GGA-PBEsol predicts that AsKO<sub>2</sub> [Pbcm] has a computed min. direct gap of 3.744 eV.